First-principles data

CuPN<sub>2</sub> (I-42d), Sb substitutional on P, 1 in 10 / DSH / theoretical widest gap near the Fermi level 3.612 eV / theoretical gap between filled and empty levels 3.612 eV